Simulation summary

Calculations on tetragonal TlS [I4/mcm] with r²SCAN + SOC (remark: The undoped crystal's own electrons and holes change the coefficient by 10 μV/K or more up to 10¹⁸ per cm³ at 600 K and up to 10¹⁹ at 900 K, and the second set's often at heavier doping and lower temperature too. Those values, of which some even have their sign reversed, hang on the gap, and on giving electrons and holes the same relaxation time. r2SCAN usually makes a gap too narrow. HSE06 gives these bands a gap of 1.04 eV) yield an undoped thermopower at 300 K with ∇T along a of -54 μV/K, an undoped thermopower at 600 K with ∇T along a of -44 μV/K, an undoped thermopower at 900 K with ∇T along a of -33 μV/K, an undoped thermopower at 300 K with ∇T along c of -767 μV/K, an undoped thermopower at 600 K with ∇T along c of -451 μV/K and an undoped thermopower at 900 K with ∇T along c of -339 μV/K.

Calculations on BaIn2Te4 [Cccm] with HSE06 + SOC yield an undoped thermopower at 900 K with ∇T along a of -328 μV/K, a Seebeck coefficient Sb of the undoped material at 900 K of -403 μV/K and an undoped thermopower at 900 K with ∇T along c of -568 μV/K.